Calculations on hexagonal calcium iridium germanide CaIr3Ge2 (P6/mmm) with DFT-r2SCAN yield an imaginary part of the interband dielectric function at 0.5 eV of 22, an imaginary part of the interband dielectric function at 0.75 eV of 28, an imaginary part of the interband dielectric function at 1 eV of 31, an imaginary part of the interband dielectric function at 1.25 eV of 25, an imaginary part of the interband dielectric function at 1.5 eV of 16 and an imaginary part of the interband dielectric function at 2 eV of 15.
With DFT-r2SCAN, we obtain for trigonal Ag4GaAl2 intermetallic (P3m1) an imaginary part of the interband dielectric function at 3 eV of 9.1 and an imaginary part of the interband dielectric function at 5 eV of 3.6.